Calculated properties

TiAg (Pmma); r2SCAN+rVV10; DOS within ~0.2 eV of E_F 0.734 states/eV per atom; average Fermi velocity 3.900 10⁵ m/s; spin polarization near the Fermi level -1.37 %; highest spin moment of any atom 1.124 μ_B
Cu₂SnGeP₄ (I4̄); SOGGA11; DOS within ~0.2 eV of E_F 0.502 states/eV per atom
Sc₄PSe₃ (Pm3̄m); HSE06 (remark: doubtful); DOS within ~0.2 eV of E_F 0.465 states/eV per atom
VSnS₂Se₂ (P3̄m1); rVV10+SOC; DOS within ~0.2 eV of E_F 0.328 states/eV per atom; highest spin moment of any atom 1.218 μ_B; largest absolute orbital contribution to an atom's magnetic moment 0.017 μ_B